SmRh(110) deposited on orthorhombic SrZrO₃(001)
functional: r²SCAN+rVV10
d_min (film–substrate): 2.20 angstrom
interface dipole: 0.139 eV

TiN(100) deposited on MoSe₂(0001)
functional: r²SCAN+rVV10
d_min (film–substrate): 2.89 angstrom
interface dipole: -1.55 eV